DFT results

1. Nb2O5 glass, reaction Nb-O + CH3OH → Nb-OCH3 + H-O of one molecule with one Nb-O bond, pre-reactive complex, one site selected for low E_TS: d(Nb–O) = 3.39 Å, CN(attacked Nb) = 5 O, CN(leaving O) = 2 Nb, angles to the bond 113° and 134°: r2SCAN+rVV10 (remark: a learned potential made the glass; other bonds change too) distance of the departing oxygen atom from the attacked niobium atom 3.36 Å, distance between the attacked Nb and the O of the molecule 2.27 Å, r(O_mol···H_transferred) 1.06 Å, leaving O–transferred H separation 2.62 Å